Calculated properties

* amorphous Ga2O3, Ga atom (bonded to 4 O at 1.82 to 1.90 Å) (the higher in coupling of 2 such), defect-free, quenched sample 8: r2SCAN (remark: such values missed their lab check; a learned potential made the glass) gallium-71 quadrupolar coupling C_Q 18.8 MHz, EFG asymmetry parameter η 0.58
* amorphous Ga-Zn-O with Ga:Zn = 5:1, Ga atom (bonded to 4 O; to 5 O without the defect; 1.96 Å from the defect) at an O vacancy holding one H (charge +1; as H on metal; the missing O was bonded to 3 Ga; nearest metals Ga at 1.6 Å, Ga at 2.0 Å, Ga at 3.0 Å, Ga at 3.1 Å and Zn at 3.3 Å): r2SCAN (remark: such values missed their lab check; a learned potential made the glass; includes a lasting rearrangement of the glass) gallium-71 quadrupolar coupling C_Q 12.8 MHz, EFG asymmetry parameter η 0.88
* amorphous Ga-Zn-O with Ga:Zn = 2:1, Ga atom (bonded to 4 O; 3.88 Å from the defect) at an O vacancy holding two H (charge +2; as one H on metal and a hydroxyl; the missing O was bonded to 2 Ga and 1 Zn; nearest metals Zn at 1.7 Å, Ga at 1.8 Å, Ga at 3.1 Å, Ga at 3.3 Å and Ga at 3.3 Å): r2SCAN (remark: such values missed their lab check; a learned potential made the glass; includes a lasting rearrangement of the glass) gallium-71 quadrupolar coupling C_Q 12.9 MHz, EFG asymmetry parameter η 0.86
* amorphous In-Ga oxide (In:Ga = 1:5), Ga atom (bonded to 4 O; 3.77 Å from the defect) at interstitial H (charge -1; as H on metal; nearest metals In at 1.8 Å, Ga at 2.5 Å, Ga at 2.7 Å, Ga at 2.9 Å and Ga at 3.0 Å): r2SCAN (remark: such values missed their lab check; a learned potential made the glass; usually not the lowest form at this charge) gallium-71 quadrupolar coupling C_Q -15.5 MHz, EFG asymmetry parameter η 0.54
* amorphous Ga-Zn oxide (Ga:Zn = 1:1), Ga atom (bonded to 4 O at 1.82 to 1.88 Å) (the lower in coupling of 2 such), defect-free, quenched sample 7: HSE06 on r²SCAN geometries (remark: such values missed their lab check; a learned potential made the glass) gallium-71 quadrupolar coupling C_Q -14.3 MHz